First-principles data

We ran HSE06 on r2SCAN+rVV10 geometries on wz-Al0.67Sc0.33N:Ca,Hf with 8.33% Ca and 8.33% Hf as percentages of all cation sites (stress-free, one quasi-random Al24Sc16Hf4Ca4N48 cell, lowest unconstrained path found for polarization reversal in 48 formula units) (remark: not checked against measurements) and found that its energy barrier for polarization reversal is 37.6 meV per formula unit.